Within r²SCAN, Ge$_{3}$SiO in P3, No. 143 is found to have a magnetic moment of 0.00 μB/atom.

Within r²SCAN, Sc$_{2}$Hf$_{3}$C$_{2}$N$_{3}$ in I4/mmm, No. 139 is found to have a magnetic moment of 0.00 μB/atom.

LaAgO$_{3}$ in Pnma, No. 62 was studied in r²SCAN, where its magnetic moment equals 0.00 μB/atom.

Within HSE06, Ti$_{3}$O$_{5}$(OH)$_{2}$ in Cm, No. 8 is found to have a magnetic moment of 0.00 μB/atom.

Ba2ZnHfSnO3 in P4/nmm was studied in r²SCAN, where its magnetic moment equals 0.00 μB/atom.

Within HSE06+D3, Cs$_{3}$SbSe$_{4}$ in Pnma, No. 62 is found to have a magnetic moment of 0.00 μB/atom.

Within revTPSS, MoRe2C in P-3m1 is found to have a magnetic moment of 0.00 μB/atom.

Within r²SCAN, CsLa2Ni4As4O2 in I4/mmm is found to have a magnetic moment of 0.00 μB/atom.

Within r²SCAN, NaCa$_{2}$Zn$_{2}$Ga$_{9}$ in Immm, No. 71 is found to have a magnetic moment of 0.00 μB/atom.

Within r2SCAN+rVV10, Cd2Hf3S8 in P4332 is found to have a magnetic moment of 0.00 μB/atom.

Within r²SCAN, Rh2InPb in Fm-3m is found to have a magnetic moment of 0.17 μB/atom.

DyYF$_{6}$ in P321, No. 150 was studied in HSE06 (remark: 4f moments left out), where its magnetic moment equals 0.00 μB/atom.

Within HSEsol, SrO$_{2}$ in C2/c, No. 15 is found to have a magnetic moment of 0.00 μB/atom.

Within r2SCAN+rVV10, GeTeO$_{5}$ in P2$_{1}$/c, No. 14 is found to have a magnetic moment of 0.00 μB/atom.

Within r²SCAN, Li$_{2}$MgTi$_{3}$O$_{8}$ in P6$_{3}$mc, No. 186 is found to have a magnetic moment of 0.00 μB/atom.

CuZnBeAlTe$_{4}$ in I$\bar{4}$, No. 82 was studied in r2SCAN+rVV10, where its magnetic moment equals 0.00 μB/atom.

Within r2SCAN+rVV10, BiInSe$_{3}$ in P321, No. 150 is found to have a magnetic moment of 0.00 μB/atom.

Cs2Cu2TeS in Pmmn was studied in r²SCAN, where its magnetic moment equals 0.00 μB/atom.

CuCrTi2S6 in P312, No. 149 was studied in r²SCAN, where its magnetic moment equals 0.00 μB/atom.

Within r²SCAN, BaRu2Al9 in P6/mmm is found to have a magnetic moment of 0.00 μB/atom.

Within r2SCAN+rVV10, YO in R$\bar{3}$m, No. 166 is found to have a magnetic moment of 0.00 μB/atom.

Within r2SCAN+rVV10, Sr2NbO4 in I4/mmm is found to have a magnetic moment of 0.00 μB/atom.

Within HSE06, Cu$_{2}$GaAlO$_{4}$ in P2/c, No. 13 is found to have a magnetic moment of 0.00 μB/atom.

epsilon-FeSi in P213 was studied in r²SCAN (remark: the magnetic order is undecided), where its magnetic moment equals 0.00 μB/atom. Measurements on FeSi (phase not stated) find a saturation moment per atom of 0.1 μB (5 K, disordered alloy, per Fe atom, magnetisation measurements).

Within r²SCAN, Y$_{3}$SnSe$_{2}$ in P$\bar{3}$m1, No. 164 is found to have a magnetic moment of 0.00 μB/atom.

Within r²SCAN, BiHf$_{17}$Sn$_{6}$O$_{48}$ in P2, No. 3 is found to have a magnetic moment of 0.00 μB/atom.

Within r2SCAN+rVV10, Sr3La4O3 in I4/mmm (remark: the magnetic order is undecided) is found to have a magnetic moment of 0.09 μB/atom.

Co$_{3}$MnSe$_{2}$S$_{6}$ in R$\bar{3}$, No. 148 was studied in r²SCAN, where its magnetic moment equals 0.67 μB/atom.

TiTa$_{2}$Nb$_{2}$Ni$_{14}$Te in I$\bar{4}$m2, No. 119 was studied in r²SCAN, where its magnetic moment equals 0.00 μB/atom.

LiCuAl$_{2}$O$_{4}$ in P$\bar{3}$m1, No. 164 was studied in r²SCAN, where its magnetic moment equals 0.00 μB/atom.

Pt$_{14}$CuGe in P2/m, No. 10 was studied in r²SCAN, where its magnetic moment equals 0.00 μB/atom.

Within r²SCAN, NaTaSiO5 in C2/c is found to have a magnetic moment of 0.00 μB/atom.